DFT results

According to r2SCAN meta-GGA, Ag$_3$Pd$_2$Hf (space group #123) has a formation energy of -0.34 eV atom⁻¹. At the r2SCAN+rVV10 level, MgTl$_2$GeSe$_4$ (space group #15) shows a formation energy of -0.66 eV atom⁻¹. At the r2SCAN+rVV10 level, BiCdIr (space group #216) shows a formation energy of 0.09 eV atom⁻¹. According to r2SCAN meta-GGA, TiSn6O8 (space group P21/c) has a formation energy of -1.73 eV atom⁻¹.